Computed values

formula; space group; case; functional; remark; result
the reaction Ta(CH3O)2* → Ta(CH3O)* + CH3O* on Al-terminated Al3Ta(110); -; -; optB88-vdW//rev-vdW-DF2; this method puts whole depositions too far uphill; reaction energy with each species adsorbed separately 0.24 eV
SrAuIn; Pnma; r2SCAN structure, axes b < a < c; HSE06 + Boltzmann transport with a constant mean free path; "the same calculation in r2SCAN missed its lab check; the mean Hall coefficient's sign depends on the scattering that is assumed"; "ordinary RH at 295 K (H ∥ a, low-field limit, negative if electron-like) -1.59 ×10⁻¹⁰ m³/C; normal Hall coefficient at 295 K (low field along b, negative for n-type conduction) -1.89 ×10⁻¹⁰ m³/C; low-field ordinary Hall coefficient RH at 295 K for B ∥ c 0.496 ×10⁻¹⁰ m³/C; orientationally averaged weak-field ordinary Hall coefficient at 295 K -0.995 ×10⁻¹⁰ m³/C"
Hf0.5Zr0.5O2:Ca (Pca2₁, 3.12% cation-site substitution, 1.56% of O sites vacant for charge balance); -; (111) film at -1% biaxial strain, one quasi-random Zr16Hf15CaO63 cell, uniform polarization reversal with oxygen crossing the cation planes, through Pbcm; DFT (LDA); not checked against measurements; "ferroelectric switching barrier 147.8 meV per formula unit; ΔE between final and initial polarization states, E_final − E_initial, with dopants kept on their original sites 0.9 meV per formula unit; spontaneous polarization Ps (half the switched charge along c) 65.0 μC cm⁻²"
a-ZrO2; -; reaction Zr-O + H2 → Zr-H + H-O of one molecule with one Zr-O bond, lowest found in a search over such bonds; rev-vdW-DF2 on r2SCAN+rVV10 geometries; "barely checked against measurements; a learned potential made the glass; probably about 0.2 eV too low, to judge by coupled cluster on molecules; the search is unsure in glasses with a metal; the attacked bond doesn't fully break; a higher saddle may lie on the way"; TS energy (relative to the isolated molecule and bare glass) 0.92 eV
2H-MoS2 (P63/mmc) substitutionally doped with vanadium to 7.7×10²⁰ cm⁻³ (4.17% of the molybdenum sites); -; bulk layered crystal, periodic array of neutral dopants, at the undoped r2SCAN+rVV10 lattice, no spin-orbit coupling; LAK on r2SCAN+rVV10 geometries; the same calculation in HSE06 missed its lab check; "hole Drude effective mass 0.895 mₑ; unscreened Drude plasma energy 1.09 eV"
cyclo-CH(O)CH2CH2CHCHCH adsorbed on Ru(0001); -; -; RPBE//rev-vdW-DF2; the same calculation in rev-vdW-DF2 missed its lab check; formation energy referenced to gas-phase H2O, CH4 and H2 7.05 eV
HfB12; Fm-3m; r2SCAN structure; PBEsol + Boltzmann transport with a constant mean free path; the same calculation in r2SCAN missed its lab check; normal Hall coefficient at 295 K (low field, negative for n-type conduction) -2.28 ×10⁻¹⁰ m³/C
Si; P63/mmc; Se on Si's site at the I3 (T2) stacking fault on (0001), charge 0, relative to its site in the bulk; PBEsol on rescaled r2SCAN geometries (VASP); not checked against measurements; "segregation energy in a hexagonally stacked layer 1.2 Å from the fault centre 0.089 eV; site energy ΔE in a cubic (ABC) stacking environment, 2.0 Å from the central plane of the planar defect -0.017 eV"
gas-phase reaction BCl3 + CH3CH(CH3)OH → BCl2OCH(CH3)2 + HCl; -; -; ωB97M-V//ωB97X-D3(BJ); this method missed its lab check on activation energies; singlet TS enthalpy relative to isolated reactants (T = 298 K) 12.8 kJ mol⁻¹
zincblende Si0.5Ge0.5; -; defect pair of a B atom occupying a Ge lattice site and a Si vacancy (B_Ge–V_Si), an ordered alloy, charge 0, spin 1/2, about Cs symmetry, nucleus: Si with 4 Ge at 2.39 to 2.43 Å, 5.95 Å from the atom with the most spin, mean of 2 alike; DD-PBE0 on HSE06 geometries; the isotropic part lacks core polarization; "A_iso(²⁹Si) -17.7 MHz; ²⁹Si dipolar hyperfine coupling T (A∥ = a_iso + 2T) -4.15 MHz"
reaction MoH2Cp2* → MoHCp2* + H* on Mo(110) precovered with 11.4 H per nm²; -; 1.75 nm² cell; harmonic transition-state theory on rev-vdW-DF2; "this method missed its lab check on clean surfaces' barriers; an adsorbed state may be short-lived; may be too fast, as any rise to the separated fragments isn't counted"; "log10 of the rate constant of the forward reaction in s⁻¹ at 200 °C 9.5; log10 of the rate constant of the forward reaction in s⁻¹ at 300 °C 10.2; log10 of the rate constant of the forward reaction in s⁻¹ at 400 °C 10.7"
interstitial C at the asymmetric 52.2° grain boundary (3 -4 0)/(2 -11 10) (Σ75) in fcc Cu; -; site ranked 24 of 70 from the most stable by a learned potential, 1.04 solute atoms per nm²; r2SCAN + Landauer transport; this method missed its lab check on pure metals' clean boundaries; "added area-specific resistance vs. the undoped boundary 0.108 fΩ m²; specific resistance (resistance × area) 0.304 fΩ m²; R̄ 26.2 %; Landauer–Büttiker conductance per unit area 0.8621 ×10¹⁵ S/m²"
free-standing Hf0.5Zr0.5O2 slab (parent phase: polar orthorhombic Pca21, orientation: (111), cation layers: 5); -; polar axis c, Hf and Zr in alternate planes, with 1 × (O added as a peroxide) on each face per 45 Å² cell; r2SCAN+rVV10; "not checked against measurements; includes the effect of the field from its faces' net charge"; "surface excess energy per unit area relative to the parent crystal and gaseous O2 at 0 K, averaged over both sides 1.691 J m⁻²; relative energy ΔE taking the bulk m-phase (P21/c) and isolated O2 at 0 K as zero 517.7 meV per cation; adsorption energy per O atom as peroxide, relative to the bare film and O2 (negative if favorable) 0.081 eV"
Si36F8O68 model of FSG (SiOF) containing 7 atom % F; -; reaction Si-O + HF → Si-F + H-O of one molecule with one Si-O bond, at one 1.63 Å bond picked as typical, with the attacked Si bonded to 4 O, and the leaving O to 2 Si at an angle of 130° to the bond; PBE0-D3(BJ) on r2SCAN+rVV10 geometries; the glass is a bond-switching model; "theoretical band gap Eg at Γ of the pristine host (no molecule present) 8.47 eV; theoretical supercell band gap at Γ with the unreacted molecule nearby 8.45 eV; theoretical supercell bandgap at the Γ point in the transition state 8.45 eV; theoretical Γ–Γ gap of the periodic cell in the product configuration 8.34 eV"
single Na atom on suspended single-layer 1H-WS2 with one V_S in the top face; -; where it lands from below; r2SCAN+rVV10; this method missed its lab check; out-of-plane position relative to the sheet centre plane -3.59 angstrom
W(110) (clean surface); -; "reaction toluidine → C7H8N* + H* (by N-H scission; toluidine = p-toluidine), 1.13 nm² cell"; rev-vdW-DF2//r2SCAN+rVV10; r2SCAN+rVV10 missed its lab check on barriers; "ETS − EIS, with the adsorbed state as initial state (IS) 0.87 eV; apparent activation energy relative to the separated reactants -2.43 eV"
α-cristobalite SiO2(101) surface with 4.9 single silanol groups per nm²; -; "C atom (in C3H9O3Si; bonded to 3 H and O; one of 3 alike) of the adsorbed product of the step O-H* + SiPh(OMe)3 → O-Si(OMe)3* + C6H6, coverage 0.61 per nm²"; r2SCAN on r2SCAN+rVV10 geometries; the product may have lower forms; "net Bader charge of the carbon atom in the ground state 0.56 e; Bader atomic charge q(C) in the core-hole final state, hole charge counted -0.55 e; Bader electrons gained by the adsorbate upon core-hole creation (overestimates the charge transfer) 0.05; range of initial-state C 1s core-level shifts among like atoms (max − min) 0.20 eV"
sublimation 1/3 Cu3(C5H4F3N2)3(s) → CuC5F3H4N2(g) (C5H4F3N2 has SMILES Cc1cc(C(F)(F)F)n[n-]1); -; molecular crystal, space group Cc, 2 formula units per primitive cell; rev-vdW-DF2; "this method missed its lab check on differences between like compounds; this functional's sublimation energies depend on the pseudopotentials"; "vibrationless sublimation energy Δ_subE at 0 K 323.6 kJ mol⁻¹; latent heat of sublimation at 298 K, estimated by subtracting 2RT from the static energy 318.7 kJ mol⁻¹"
the gas-phase dissociative ionization e⁻ + CH2FCH=CH2 → CH2FCHCH⁺ (rearranged) + H + 2 e⁻; -; parent molecule: 3-fluoropropene; r2SCAN-D4//ωB97X-D3(BJ); -; reaction threshold energy from thermochemistry at 0 K 12.49 eV
an extra O atom in amorphous Ti37Al27C36; -; in one cell, at the most stable site, with nearby atoms Al 1.75, Al 1.77, Al 1.83 Å away, without zero-point energy; DFT-r2SCAN; "not checked against measurements; a learned potential made the glass"; E_sol (most stable site, per atom, vs. triplet O2 gas) -5.17 eV
interstitial O near the a-HfO2/a-In3GaZn2O8 interface; -; 5.9 Å into the amorphous HfO2 from interface 1, bonded to 2 Hf + 1 O at charge +2, bonded to 3 Hf at charge -2; TASK; "one site in one model; the same calculation in HSE06 missed its lab check"; U_eff (q = 0) 3.27 eV
zincblende BAs; -; Cu interstitial (Cu_i), charge +1, no free-carrier scattering; PBEsol (partly with r2SCAN force constants) + T-matrix and Boltzmann transport; the same calculation in r2SCAN missed its lab check on dopants that give free carriers; "κph (T = 300 K, n_def = 1 × 10¹⁷ cm⁻³) 1230 W/mK; lattice component of the thermal conductivity at 300 K with 1 × 10¹⁸ defects per cm³ 1070 W/mK; phonon contribution to the thermal conductivity at 300 K with 1 × 10¹⁹ defects per cm³ 527 W/mK; phonon thermal conductivity at 300 K and a defect density of 1 × 10²⁰ cm⁻³ 151 W/mK; κph (T = 300 K, n_def = 1 × 10²¹ cm⁻³) 54.4 W/mK"
Si(001)-(2×1) with H on the surrounding sites and one subsurface As atom right under the reaction site; -; reaction Ge2H6(g) → GeH3* + GeH3* (dissociative adsorption) at the two atoms of one dimer (bare Si and bare Si), 2.36 nm² cell; RPBE//r2SCAN+rVV10; not checked against measurements; "pre-reaction adsorption energy, negative when bound 0.34 eV; overall reaction energy, from the separated reactants to the product -1.03 eV"
Ga-Zn-O in the amorphous phase (Ga:Zn at. ratio 1:5); -; "Zn atom (bonded to 4 O; 3.94 Å from the defect) at an O vacancy holding one H (charge -1; as H on metal; the missing O was bonded to 4 Zn; nearest metals Zn at 1.7 Å, Zn at 2.1 Å, Zn at 2.2 Å, Zn at 2.7 Å and Ga at 3.1 Å)"; DFT-r2SCAN; "such values missed their lab check; a learned potential made the glass; it may ionize in a larger cell; metals trap two of the electrons, and in HSE06 such forms are almost never as stable as charge +1"; "C_Q (e²qQ/h) of ⁶⁷Zn -29.3 MHz; EFG asymmetry parameter η 0.89"